Computed values

compound	case	theory	average length of the stretching bonds [Å]
α-cristobalite SiO2(101) with 4.9 single silanols per nm²	band of the O-H stretch of weakly hydrogen-bonded OH bonded to B (one mode per cell) at the reacting site before the step B-O-H* + Hf(NMe2)4 → B-O-Hf(NMe2)3* + HNMe2 (earlier: BCl3 binds at O-H and loses Cl as HCl, then H2O replaces the grafted group's Cl with OH, releasing HCl (twice)), 1.6 nm² cell	rev-vdW-DF2	0.978